Computed values

At the r2SCAN meta-GGA level, SnCo2Mn (space group Fm-3m) (+2.25% [110]/[001] shear strain) shows a min. optical phonon freq. at Γ (imag. as negative) of 203.2 cm⁻¹.
According to Stillinger-Weber (force field), zinc-blende HgSe (space group F-43m) (+1% isotropic strain within the (110) plane) has a total energy per atom referenced to zero strain of 1.408 meV atom⁻¹ and an average in-plane normal stress (+ tensile, − compressive) of 0.798 GPa.
At the HSE06 hybrid DFT level, RhPdBi4 (space group P2/m) (remark: doubtful: the cell and its end members may not have kept one structure) shows an alloy formation enthalpy from the I4/mmm parent compounds Bi2Pd and Bi2Rh of -20.16 meV atom⁻¹.
According to PET-OMAD-S (machine-learned potential), AlMo (space group P4/nmm) has an incompressibility of 171 GPa.
According to AM05, CaTi2Ga4 (space group I4/mmm) has an E_form of -0.5 eV atom⁻¹.
According to HSE06 hybrid DFT, CuPt-ordered AlInP2 (space group R3m) (-3% isotropic strain within the (0001) plane) has a calculated minimum vertical band gap of 2.401 eV, a total energy per atom referenced to zero strain of 23.46 meV atom⁻¹ and an average in-plane normal stress (+ tensile, − compressive) of -5.549 GPa. Measurements on Al0.5In0.5P (alloy, F-43m) find a smallest direct gap of 2.61 eV (film, 6e+17 carriers per cm³, p-type cladding layer in laser structure, photoreflectance).
According to r2SCAN meta-GGA, KB2BiO6 (space group R-3) has a volume of 13 A^3/atom.
At the vdW-DF-cx level, Rh7In (space group Fm-3m) shows a min. optical phonon freq. at Γ (imag. as negative) of 104.5 cm⁻¹.